[DFT (PBE)] PtNiSiGe [P4mm, tetragonal] (remark: doubtful: it includes the strain energy of another functional's geometry): energy of mixing ΔE_mix (reference states: PtNiSi2 and PtNiGe2, both in space group P4mm) = 15.03 meV per atom
[r2SCAN meta-GGA] Sn2GeSi [P3m1, trigonal], neutral Si-on-Sn antisite (SiSn) (next to 3 Ge and 1 Si), relative to the pure elements, supercell of 32 atoms: E_form = 0.1 eV